Computed values

r2SCAN gives Ru4Al4NiCu in P4/m, no. 83 an average volume per atom of 12.9 Å³/atom.